When NbMo (Pm-3m) is calculated with DFT (LDA), the DOS within ~0.2 eV of E_F is 0.570 states/eV per atom and the ⟨v_F⟩ is 8.728 10⁵ m/s.